- iron substituting for gallium together with added hydrogen near the amorphous SiO2/amorphous InGaZnO4 interface, 2.6 Å into the amorphous InGaZnO4 from interface 1: DFT-r2SCAN (remark: one site in one model; a metastable level in HSE06; the glass itself may hold the carrier; includes a wider rearrangement of the stack; not checked against measurements) E(+3/+2) − EV, with EV of amorphous InGaZnO4 0.25 eV, E(+2/+1) − EV, with EV of amorphous InGaZnO4 0.23 eV
- unmodified (-111) face of monoclinic-phase HfO2, etch step F2(g) → F (on 1 Hf) + F (on 2 Hf), with the surface's O-Hf and O-O formed, and Hf-O parted (F2 breaking its F-F bond), 1.31 nm² cell: ωB97M-V//r2SCAN+rVV10 (remark: not checked against measurements; other bonds change too) reaction energy referenced to the separated reactants -3.43 eV